When Ba2Zn2B6O13 [No. 2] is calculated with r2SCAN+rVV10, the elongation of the equilibrium shape is 1.2, the flatness of the equilibrium shape is 1.58, the share of the equilibrium shape on its main form of face is 35 %, the mean surface energy of the equilibrium shape is 0.85 J/m², the formation energy of a 5 nm particle is -2.581 eV per atom and the sphericity of the equilibrium shape is 0.853.
When Na2HgSnS4 [No. 82] is calculated with r2SCAN+rVV10 (remark: with most of the surface rearranged), the elongation of the equilibrium shape is 1.01, the flatness of the equilibrium shape is 1, the share of the equilibrium shape on its main form of face is 75 %, the mean surface energy of the equilibrium shape is 0.39 J/m², the formation energy of a 5 nm particle is -0.704 eV per atom and the sphericity of the equilibrium shape is 0.91.
When ordered Mg0.9375Zn0.0625 [No. 187] is calculated with r²SCAN, the elongation of the equilibrium shape is 1, the flatness of the equilibrium shape is 1.05, the share of the equilibrium shape on its main form of face is 40 %, the mean surface energy of the equilibrium shape is 0.69 J/m², the formation energy of a 5 nm particle is 0.124 eV per atom and the sphericity of the equilibrium shape is 0.94.
We ran r²SCAN on SrZrNi2As2 [No. 194] and found that its elongation of the equilibrium shape is 1.08, its flatness of the equilibrium shape is 1, its share of the equilibrium shape on its main form of face is 40 %, its mean surface energy of the equilibrium shape is 1.19 J/m², its formation energy of a 5 nm particle is -0.776 eV per atom and its sphericity of the equilibrium shape is 0.95.
We ran r²SCAN on LaNiO3 [R-3c] and found that its elongation of the equilibrium shape is 1, its flatness of the equilibrium shape is 1, its share of the equilibrium shape on its main form of face is 45 %, its mean surface energy of the equilibrium shape is 1.32 J/m², its formation energy of a 5 nm particle is -2.369 eV per atom and its sphericity of the equilibrium shape is 0.93.
We ran r2SCAN+rVV10 on LaRuAl4Ge2 [No. 123] and found that its elongation of the equilibrium shape is 1, its flatness of the equilibrium shape is 1.346, its share of the equilibrium shape on its main form of face is 60 %, its mean surface energy of the equilibrium shape is 1.23 J/m², its formation energy of a 5 nm particle is -0.411 eV per atom and its sphericity of the equilibrium shape is 0.93.
When HoZrN2 [No. 166] is calculated with r²SCAN, the elongation of the equilibrium shape is 1.01, the flatness of the equilibrium shape is 1, the share of the equilibrium shape on its main form of face is 100 %, the mean surface energy of the equilibrium shape is 1.40 J/m², the formation energy of a 5 nm particle is -1.855 eV per atom and the sphericity of the equilibrium shape is 0.81.
We ran r2SCAN+rVV10 on NbAs [No. 109] and found that its elongation of the equilibrium shape is 1, its flatness of the equilibrium shape is 1.02, its share of the equilibrium shape on its main form of face is 27 %, its mean surface energy of the equilibrium shape is 2.28 J/m², its formation energy of a 5 nm particle is -0.511 eV per atom and its sphericity of the equilibrium shape is 0.97.
When LiCuO2 [C2/m] is calculated with r²SCAN, the elongation of the equilibrium shape is 2.03, the flatness of the equilibrium shape is 2.49, the share of the equilibrium shape on its main form of face is 58 %, the mean surface energy of the equilibrium shape is 0.54 J/m², the formation energy of a 5 nm particle is -1.198 eV per atom and the sphericity of the equilibrium shape is 0.67.
We ran r2SCAN+rVV10 on C40 NbSi2 [P6222] and found that its elongation of the equilibrium shape is 1.08, its flatness of the equilibrium shape is 1, its mean surface energy of the equilibrium shape is 2.273 J/m², its formation energy of a 5 nm particle is -0.304 eV per atom and its sphericity of the equilibrium shape is 0.96.
When KCrO2 [No. 194] is calculated with r2SCAN+U, the elongation of the equilibrium shape is 1, the flatness of the equilibrium shape is 1.19, the share of the equilibrium shape on its main form of face is 56 %, the mean surface energy of the equilibrium shape is 0.94 J/m², the formation energy of a 5 nm particle is -2.046 eV per atom and the sphericity of the equilibrium shape is 0.925.
We ran r²SCAN on CoTh2N3 [Immm] and found that its elongation of the equilibrium shape is 1.15, its flatness of the equilibrium shape is 1.1, its share of the equilibrium shape on its main form of face is 31 %, its mean surface energy of the equilibrium shape is 1.447 J/m², its formation energy of a 5 nm particle is -1.269 eV per atom and its sphericity of the equilibrium shape is 0.93.